Task: estimate the PET-OMat-S (machine-learned potential) result for Au₈Ni (I4/mmm, tetragonal).
Answer: formation energy 0.02 eV/atom

Experimentally, CaZrO3 (perovskite, Pnma) has a formation enthalpy of -1766.9 kJ/mol (298.15 K).
Q: What does GGA-PBEsol give for calcium zirconate (CaZrO₃) (R3c, rhombohedral)?
A: The formation energy is -3.41 eV/atom.

Task: estimate the rev-vdW-DF2 result for Nb₃C₂ (P3̄m1, trigonal).
Answer: formation energy -0.58 eV/atom

Task: estimate the TM result for MoWZrTa (F4̄3m, cubic).
Answer: formation energy 0.04 eV/atom

Task: estimate the r²SCAN result for BiPb₂Ba₄AsSb₂ (Pm, monoclinic).
Answer: formation energy -0.92 eV/atom

Q: What does r²SCAN give for GaAlAsN (Pmc21)?
A: The formation energy is -0.58 eV/atom.

Task: estimate the GGA-PBEsol result for PdRh₂Zr (P4/mmm, tetragonal).
Answer: formation energy -0.72 eV/atom

Q: What does r²SCAN give for Sn₄GaZnRu₆ (P6/mmm, hexagonal) (remark: doubtful)?
A: The formation energy is 0.05 eV/atom.

Q: What does r²SCAN give for AuCuCs₂I₆ (I4/mmm, tetragonal)?
A: The formation energy is -0.99 eV/atom.

Task: estimate the r²SCAN result for AlPt₂Lu₂ (Immm, orthorhombic).
Answer: formation energy -1.25 eV/atom

Task: estimate the SCAN result for BiCsS₂ (R3m, rhombohedral).
Answer: formation energy -0.84 eV/atom

Q: What does HSE06 give for PtLaSb (P6₃mc, hexagonal)?
A: The formation energy is -1.42 eV/atom.

Q: What does r²SCAN+SOC give for AlRu₃Mo₂ (Cmmm, orthorhombic)?
A: The formation energy is -0.17 eV/atom.

Task: estimate the r²SCAN+rVV10 result for V₆N₂O (P3̄1m, trigonal).
Answer: formation energy -1.18 eV/atom

Task: estimate the TPSS result for MoTaN (P4/nmm, tetragonal).
Answer: formation energy -0.80 eV/atom

Task: estimate the r²SCAN result for ordered In₀.₂₅Ga₀.₇₅P₀.₅Sb₀.₅ (P3m1, trigonal).
Answer: formation energy -0.27 eV/atom

Q: What does r²SCAN give for SrTeF₆ (Fm3̄m, cubic)?
A: The formation energy is -2.92 eV/atom.

Q: What does r²SCAN give for Zn₃Zr₄Ta (P4/mmm, tetragonal)?
A: The formation energy is -0.20 eV/atom.

Q: What does SevenNet-0 (machine-learned potential) give for FeMn₅ (Cmmm, orthorhombic)?
A: The formation energy is -0.02 eV/atom.

Task: estimate the HSE06 result for MgTaN2 (P4/mmm) (remark: doubtful: it includes the strain energy of another functional's geometry).
Answer: formation energy -1.14 eV/atom

Task: estimate the LDA result for CuPd₃Mn₂ (P4/mmm, tetragonal) (remark: doubtful: it includes the strain energy of another functional's geometry).
Answer: formation energy -0.04 eV/atom

Task: estimate the LDA result for Nb₂BP (P6₃/mmc, hexagonal).
Answer: formation energy -0.91 eV/atom

Q: What does MACE-MPA-0 (machine-learned potential) give for BiSnHf₂Sb₂ (Cm, monoclinic)?
A: The formation energy is -0.26 eV/atom.

Task: estimate the HSE06 result for CdYCsBr₆ (P312, trigonal).
Answer: formation energy -1.79 eV/atom